First-principles data

Formula  System  Method  Mean internuclear distance r of the bonds taking part in the stretch [angstrom]
α-quartz SiO2(10-10) slab with vicinal silanols at 7.6 per nm²  band of the Si-O stretch of OH bonded to Si (one mode per cell) at the reacting site before the step O-H* + SiMe3(NMe2) → O-SiMe3* + HNMe2, cell covering 1.3 square nanometres  DFT-PBEsol  1.646